DFT results

In₆AlP₅Sb₂ [R3m, rhombohedral], -2.4% (0001) biaxial strain
functional: r²SCAN
computed band gap E_g: 0.0 eV

URuB₄ [Cmmm, orthorhombic], +3% [001] uniaxial strain
functional: HSE
computed band gap E_g: 0.0 eV

C₃H₁₂AlN [R3m, rhombohedral]
functional: HSE06+D3
computed band gap E_g: 6.7 eV

cubic Bi₂Sn₂O₇
functional: HSE
computed band gap E_g: 3.9 eV
experiment: Bi2Sn2O7 (phase not stated): optical gap 2.79 eV (powder, direct-transition Tauc plot, UV-vis diffuse reflectance)

PdSn₃ [Cmce, orthorhombic], -1% (001) biaxial strain
functional: r²SCAN
computed band gap E_g: 0.0 eV

Hf₃NbC₂Si₂ [P3m1, trigonal], +1.5% [11̄00] uniaxial strain
functional: PBEsol+DMFT
computed band gap E_g: 0.0 eV

IrCo₂Pt₂ [P4/n, tetragonal]
functional: r²SCAN
computed band gap E_g: 0.0 eV

MnNi2Al [P4/mmm]
functional: EV93
computed band gap E_g: 0.0 eV